| crystal | space group | method | result | experiment |
|---|---|---|---|---|
| trigonal Pm2S | P-3m1, trigonal | r2SCAN+rVV10 | atomic volume 28.4 Å^3/atom | - |
| güggenite (MgCu2O3) | - | r2SCAN meta-GGA | maximum local magnetic moment 0.56 Bohr magnetons; saturation magnetisation μ_0M_s 0.00 T; energy gain of the FM state over the most stable alternative spin configuration -115.3 meV per magnetic atom | ordered moment 0.32 μB (for Cu, very low temperature) |